First-principles data

Q: What does r2SCAN+rVV10 give for interstitial W in orthorhombic Sb2Se3 in Pnma?
A: The shortest W–Se bond length, q = -3 is 2.57 Å.

Task: estimate the HSE result for W substituting for Mg in ordered Mg0.5Zn0.5Se in P-4m2, No. 115 (ordered alloy).
Answer: shortest W–Se bond length, q = 0 2.52 Å and W dopant offset from the lattice site at q = 0 0.27 Å